DFT results

Ge₆Si₅C [Pmm2, no. 25], aluminum substituting for silicon (site 2 of 5), 1 in 20 | GFN1-xTB (tight binding) | average DOS within approximately ±0.4 eV of the Fermi level: 0.139 states/eV per atom
CdPd₃O₄ [Pm3̄n, no. 223], neutral missing palladium atom, 32-atom cell | r²SCAN+rVV10 | average DOS within approximately ±0.4 eV of the Fermi level: 0.248 states/eV per atom